1. 2H-MoSe2 (P63/mmc) with Cl on 1.56% of the Se sites (5.0×10²⁰ cm⁻³), bulk layered crystal, periodic array of neutral dopants, at the undoped r2SCAN+rVV10 lattice, site symmetry 3m, no spin-orbit coupling: TASK on r2SCAN+rVV10 geometries (remark: not checked against measurements; another form is close in energy, and other methods may prefer it; its carriers are neither clearly free nor bound) conduction-band velocity normalised to the undoped value, after correction for supercell folding, at the energy to which one electron per dopant would fill the band 0.95, retained spectral weight (unfolded conduction band, at the level for 1 electron/dopant) 81 %, Cl contribution to the conduction band at the energy reached by filling it with one electron per dopant 1.1 %, site-projected conduction-band weight (replaced atom, before doping, at the level reached with one electron per dopant) 0.4 %
2. product complex of the vapor-phase ligand redistribution WOF4 + TiCl4 → WOClF3 + TiCl3F, singlet: r2SCAN-D4//ωB97X-D3(BJ) (remark: not checked against measurements) 298 K enthalpy referenced to the isolated reactants -36.0 kJ/mol
3. the reaction Mo(CH2CHCHCH2)3* → Mo(CH2CHCHCH2)2(CH2CHCCH2)* + H* on Mo(110) precovered with 9.1 NH per nm², 1.75 nm² cell: optB88-vdW//rev-vdW-DF2 (remark: the same calculation in rev-vdW-DF2 missed its lab check on clean surfaces' barriers; the layer has a lower arrangement that the search missed; any barrier to entering the layer is left out) E_TS − E(gas-phase reactant) -0.75 eV
4. isolated slab with 6 metal-atom layers built from bulk antipolar Pbca Hf0.5Zr0.5O2 in the (100) orientation, indexed on a 10.0 × 5.2 × 5.1 Å cell, Hf and Zr in alternate planes, with 2 NH3 taken up on each face per 27 Å² cell: r2SCAN on r2SCAN+rVV10 geometries (remark: not checked against measurements; sensitive to the arrangement of H) magnitude of the vacuum potential step across the slab 0.00 eV